Simulation summary

compound	symmetry	case	functional	remark	energy of substitution [eV]
Sr$_{8}$AuP$_{5}$	I$\bar{4}$	O substituting for P (OP) (site 2 of 2), 1 out of 10	r²SCAN+D4	-	-1.48
ordered HfS$_{0.5}$Te$_{1.5}$	Pm	P substituting for Te (PTe) (site 2 of 3), 1 out of 12	PET-OMat-S (machine-learned potential)	doubtful: it includes the strain energy of another functional's geometry	0.71
Ir$_{2}$Si	Pnma	Sb substituting for Ir (SbIr) (site 1 of 2), 1 out of 16	DFT-PBEsol	-	2.40
stannite copper cadmium tin sulfide	-	vanadium substituting for Sn, 1 out of 4	MS1	doubtful: it includes the strain energy of another functional's geometry	-1.22